Calculated properties

GW (G0W0@PBEsol) gives TiAs₂O₆F₂ (space group P3̄, no. 147) a calculated energy gap of 5.4 eV. HSE gives LiTaO₂ (space group P6₃/mmc, no. 194) a calculated energy gap of 2.7 eV. HSE predicts that ScPdNiIn (space group F4̄3m, no. 216) has a calculated energy gap of 0.0 eV. r²SCAN gives zinc-blende CdSe ((110) in-plane biaxial strain of +2%) a calculated energy gap of 0.9 eV. Measurements on unstrained CdSe (sphalerite, F-43m) find a band gap of 1.7 eV (300 K, direct).